DFT results

[PBEsol] Ag₃F₇Si [No. 8], (100) in-plane biaxial strain of +1.5%: energy relative to the unstrained cell = 1.515 meV/atom, mean in-plane stress, positive in tension = 1.158 GPa